First-principles data

| Crystal | System | Functional | Remark | (0/-1) charge transition level above the VBM of orthorhombic Hf0.5Zr0.5O2 [eV] |
|---|---|---|---|---|
| O vacancy with added F near the interface of orthorhombic Hf0.5Zr0.5O2(100) on amorphous SiO2 | in orthorhombic Hf0.5Zr0.5O2, 0.3 Å from interface 1 | HSE06 | one site in one model; a metastable level; this method missed its lab check | 5.57 |